{"compound": "Hf2TiS4", "space_group": "C2/m", "method": "r2SCAN", "DOS at E_F [per eV per atom]": 0.35}
{"compound": "SrAg3Ga", "space_group": "I4mm", "method": "r2SCAN", "DOS at E_F [per eV per atom]": 0.45}
{"compound": "PdPtIn", "space_group": "C2/m", "method": "r2SCAN", "DOS at E_F [per eV per atom]": 0.29}
{"compound": "Sc₃Ag₂Al", "space_group": "P4/mmm, No. 123", "method": "r2SCAN", "DOS at E_F [per eV per atom]": 0.53}
{"compound": "CrGa4", "space_group": "Im-3m", "method": "r2SCAN", "DOS at E_F [per eV per atom]": 0.077}
{"compound": "TiIr", "space_group": "Cmcm, No. 63", "method": "r2SCAN", "DOS at E_F [per eV per atom]": 0.73}
{"compound": "Sc₂CuGa₂", "space_group": "C2/m, No. 12", "method": "r2SCAN", "DOS at E_F [per eV per atom]": 0.49}
{"compound": "K₂PuZrS₄", "space_group": "P2/m, No. 10", "method": "r2SCAN", "DOS at E_F [per eV per atom]": 0.40}